{"formula": "Hf2ZrS6", "sg": "C2/m, No. 12", "xc": "PBE+D3(BJ)", "lowest q = 0 optical phonon frequency ν_opt (minus sign if imaginary) [cm^-1]": 56.28}
{"formula": "CdHgSeTe", "sg": "P3m1, No. 156", "xc": "PET-OMat-S (machine-learned potential)", "lowest q = 0 optical phonon frequency ν_opt (minus sign if imaginary) [cm^-1]": 23.43}
{"formula": "Cu2GaAlO4", "sg": "P-3m1, No. 164", "xc": "SevenNet-l3i5 (machine-learned potential)", "lowest q = 0 optical phonon frequency ν_opt (minus sign if imaginary) [cm^-1]": 61.01}
{"formula": "BaThTe4", "sg": "C2/m, No. 12", "xc": "PBEsol", "lowest q = 0 optical phonon frequency ν_opt (minus sign if imaginary) [cm^-1]": 50.24}